{"formula": "Ti2NiAs(010) slab", "sg": "P2_1/m, no. 11", "case": "7.1 Å slab", "xc": "PBEsol", "surface energy [J/m^2]": 2.12}
{"formula": "InCr3VTe8", "sg": "R3m", "case": "neutral Cr-on-Te antisite (next to 2 Cr and 1 V), 26-atom cell", "xc": "r2SCAN+rVV10", "near-Fermi-level density of states (DOS, window half-width ≈ 0.4 eV) [states/eV per atom]": 0.281, "spin polarization near the Fermi level [%]": 92.31, "net spin magnetic moment per cell [Bohr magnetons]": 27.96, "largest atomic spin magnetic moment [Bohr magnetons]": 4.049}